First-principles data

According to GGA-PBEsol, hexagonal RhCo (P6̄m2) has a net magnetic moment of 1.18 μB/atom. According to PBE0@PBE, a neutral Si-on-As antisite in chalcopyrite MgSiAs2 (I-42d) (32-atom cell) has a calculated gap between filled and empty levels of 1.218 eV, a net spin moment of the cell of 1 μB and a largest spin moment on one atom of 0.175 μB. According to GGA-PBEsol, L12 YAl₃ (Pm3̄m) has a density of states within about 0.4 eV of the Fermi level of 0.308 states/eV per atom. According to DFT-LDA, the (010) surface of monoclinic ZrO2 (P21/c) (5.2 Å film) has an ionization energy of 4.22 eV. At the DFT-LDA level, cubic CoNi₃Si₈ (Pm3̄m) (remark: doubtful) shows a density of states within about 0.4 eV of the Fermi level of 0.160 states/eV per atom. According to PET-OMat-S (machine-learned potential), the (101) surface plane of tetragonal ordered Al₀.₅In₀.₅ (P4/mmm) (7.7 Å thin film) has a surface energy of 0.30 J/m2. At the MACE-MPA-0+D3(BJ) (machine-learned potential) level, a two-dimensional (2D) nanosheet of orthorhombic PbO (Pmn2₁) (4 layers thick) (remark: doubtful) shows a cleavage energy of 0.56 J/m2. According to WC, a two-dimensional (2D) nanosheet of ZrSeS₂ (remark: doubtful) has an ionization energy of 5.67 eV.